DFT results

Q: What does MACE-MPA-0 (machine-learned potential) give for thortveitite-type cadmium diarsenate (uniaxial strain ε = -1.2% along [001])?
A: The energy difference ΔE with respect to the unstrained lattice is 0.470 meV per atom and the tension-positive uniaxial stress is -0.858 GPa.

Q: What does DFT-PBE give for Sn3Si5 [R3m] (-1% biaxial strain in the (0001) plane)?
A: The energy difference ΔE with respect to the unstrained lattice is 2.309 meV per atom and the average of the two in-plane principal stresses (tension taken as positive) is -1.453 GPa.

Task: estimate the DFT-PBE result for CuGaAsCl [Cc] (+1.5% uniaxial strain along [010]).
Answer: energy difference ΔE with respect to the unstrained lattice 0.950 meV per atom and tension-positive uniaxial stress 0.859 GPa

Task: estimate the r²SCAN+D3(BJ) result for Bi2Sb4SeTe8 [Cm] (+4.5% biaxial strain in the (100) plane).
Answer: energy difference ΔE with respect to the unstrained lattice 15.80 meV per atom and average of the two in-plane principal stresses (tension taken as positive) 1.498 GPa

Task: estimate the PET-MAD-S 1.6 (machine-learned potential) result for MgZnO2 [R3m] (+1.6% biaxial strain in the (0001) plane).
Answer: energy difference ΔE with respect to the unstrained lattice 4.677 meV per atom and average of the two in-plane principal stresses (tension taken as positive) 3.995 GPa

Q: What does EAM (force field) give for AgTi3 [No. 221] ((001) in-plane biaxial strain of +2%, no out-of-plane cell relaxation)?
A: The energy difference ΔE with respect to the unstrained lattice is 9.179 meV per atom and the average of the two in-plane principal stresses (tension taken as positive) is 3.954 GPa.

Task: estimate the DFT (LDA) result for AgLi4Cl5 [No. 166] (uniaxial strain ε = +2% along [11-20]).
Answer: energy difference ΔE with respect to the unstrained lattice 0.996 meV per atom and tension-positive uniaxial stress 0.966 GPa

Q: What does DFT-PBE give for Sn2CuAu [No. 156] (biaxial ε∥ = -2.4%, (0001) plane) (remark: doubtful)?
A: The energy difference ΔE with respect to the unstrained lattice is 12.14 meV per atom.

Task: estimate the SevenNet-l3i5 (machine-learned potential) result for AlGa3In2N6 [No. 8] (biaxial ε∥ = +3%, (001) plane).
Answer: energy difference ΔE with respect to the unstrained lattice 18.24 meV per atom and average of the two in-plane principal stresses (tension taken as positive) 7.309 GPa

Task: estimate the PET-OMat-S (machine-learned potential) result for L10 FeNi ((001) in-plane biaxial strain of +1%, no out-of-plane cell relaxation).
Answer: energy difference ΔE with respect to the unstrained lattice 2.399 meV per atom and average of the two in-plane principal stresses (tension taken as positive) 3.357 GPa

Task: estimate the PBE+D4 result for rock salt lithium chloride (biaxial ε∥ = +1%, (001) plane).
Answer: energy difference ΔE with respect to the unstrained lattice 0.671 meV per atom and average of the two in-plane principal stresses (tension taken as positive) 0.634 GPa

Q: What does PET-MAD-S 1.6 (machine-learned potential) give for Na3AsSe3 [No. 198] (biaxial ε∥ = +1.2%, (001) plane)?
A: The energy difference ΔE with respect to the unstrained lattice is 0.769 meV per atom and the average of the two in-plane principal stresses (tension taken as positive) is 0.386 GPa.

Q: What does SevenNet-l3i5 (machine-learned potential) give for SnCdTe2 [No. 65] (sheared by +3% between the [010] and [001] axes)?
A: The energy difference ΔE with respect to the unstrained lattice is 1.194 meV per atom and the shear component of the stress tensor is 0.414 GPa.

Task: estimate the DFT (LDA) result for Cd8S5Se3 [Pm] (+0.5% uniaxial strain along [001]).
Answer: energy difference ΔE with respect to the unstrained lattice 0.085 meV per atom and tension-positive uniaxial stress 0.257 GPa

Task: estimate the MACE-MPA-0 (machine-learned potential) result for Ga3InAl2As6 [No. 157] (biaxial ε∥ = +1.6%, (0001) plane).
Answer: energy difference ΔE with respect to the unstrained lattice 5.294 meV per atom and average of the two in-plane principal stresses (tension taken as positive) 2.091 GPa

Task: estimate the DFT-r2SCAN result for diindium trioxide (In2O3) [No. 12] (biaxial ε∥ = +2%, (100) plane).
Answer: energy difference ΔE with respect to the unstrained lattice 7.945 meV per atom and average of the two in-plane principal stresses (tension taken as positive) 4.841 GPa